Calculated properties

crystal  space group  method  V/N [Å^3/atom]
Sr₇In₃O₂  Cmmm  DFT (r2SCAN)  28.6
CrRh₅  Cmmm  DFT (r2SCAN)  13.6